First-principles data

With r2SCAN+rVV10, we obtain for a surface Ga atom (bonded to 3 N, and to O of the adsorbate; 0.1 Å below the adsorbate-free surface's top heavy atom) beside intact adsorbed hexafluoroacetylacetone (enol) on bare GaN(10-10) (coverage 1.01 per nm²) (remark: at best metastable, as a reacted form is lower) a minimum Ga–N bond length of 1.86 angstrom, a largest bonded Ga–N distance of 1.93 angstrom and a substrate–adsorbate bond distance d(Ga–O) of 1.96 angstrom.